DFT-PBEsol gives HfCaSb [P4/nmm, #129] a Voigt-Reuss-Hill Poisson ratio ν_VRH of 0.263, a v_L (polycrystal) of 3.982 km/s, an aggregate shear-wave velocity V_S of 2.259 km/s and an elastic-constant Debye temperature T_D of 254.4 K. DFT-PBEsol gives pyrite-type ruthenium disulphide [Pa-3, #205] (under an applied pressure of 9 GPa) a Voigt-Reuss-Hill Poisson ratio ν_VRH of 0.252, a v_L (polycrystal) of 8.086 km/s, an aggregate shear-wave velocity V_S of 4.659 km/s and an elastic-constant Debye temperature T_D of 640.7 K. WC gives RuHfTe [F-43m, #216] a Voigt-Reuss-Hill Poisson ratio ν_VRH of 0.323, a v_L (polycrystal) of 4.603 km/s, an aggregate shear-wave velocity V_S of 2.353 km/s and an elastic-constant Debye temperature T_D of 286.9 K. DFT-PBEsol predicts that PdIrLa2 [Amm2, #38] has a Voigt-Reuss-Hill Poisson ratio ν_VRH of 0.381, a v_L (polycrystal) of 3.459 km/s, an aggregate shear-wave velocity V_S of 1.514 km/s and an elastic-constant Debye temperature T_D of 177.5 K. DFT-HSE06 gives Lu4NO3 [Pm-3m, #221] a Voigt-Reuss-Hill Poisson ratio ν_VRH of 0.239, a v_L (polycrystal) of 5.011 km/s, an aggregate shear-wave velocity V_S of 2.936 km/s and an elastic-constant Debye temperature T_D of 412.7 K. DFT-PBEsol gives SnCoLa3 [Pm-3m, #221] a Voigt-Reuss-Hill Poisson ratio ν_VRH of 0.288, a v_L (polycrystal) of 3.604 km/s, an aggregate shear-wave velocity V_S of 1.968 km/s and an elastic-constant Debye temperature T_D of 214.5 K. DFT-HSE06 predicts that V6PtAl [Pm-3] has a Voigt-Reuss-Hill Poisson ratio ν_VRH of 0.294, a v_L (polycrystal) of 6.619 km/s, an aggregate shear-wave velocity V_S of 3.573 km/s and an elastic-constant Debye temperature T_D of 499.5 K. DFT-PBEsol predicts that RuFeBaO6 [P312, #149] (remark: doubtful) has a Voigt-Reuss-Hill Poisson ratio ν_VRH of 0.330, a v_L (polycrystal) of 5.454 km/s, an aggregate shear-wave velocity V_S of 2.750 km/s and an elastic-constant Debye temperature T_D of 382.9 K. DFT (LDA) predicts that Sc4Sb3Se [Pm-3m, #221] has a Voigt-Reuss-Hill Poisson ratio ν_VRH of 0.263, a v_L (polycrystal) of 4.987 km/s, an aggregate shear-wave velocity V_S of 2.829 km/s and an elastic-constant Debye temperature T_D of 331.5 K. SevenNet-0 (machine-learned potential) predicts that Ta2Nb [Fd-3m, #227] has a Voigt-Reuss-Hill Poisson ratio ν_VRH of 0.407, a v_L (polycrystal) of 3.929 km/s, an aggregate shear-wave velocity V_S of 1.558 km/s and an elastic-constant Debye temperature T_D of 197.3 K. DFT-PBEsol predicts that Y3SiC [Pm-3m, #221] has a Voigt-Reuss-Hill Poisson ratio ν_VRH of 0.200, a v_L (polycrystal) of 6.195 km/s, an aggregate shear-wave velocity V_S of 3.794 km/s and an elastic-constant Debye temperature T_D of 449.2 K. DFT (LDA) gives PdV6Si [Pm-3, #200] a Voigt-Reuss-Hill Poisson ratio ν_VRH of 0.323, a v_L (polycrystal) of 6.935 km/s, an aggregate shear-wave velocity V_S of 3.544 km/s and an elastic-constant Debye temperature T_D of 507.4 K.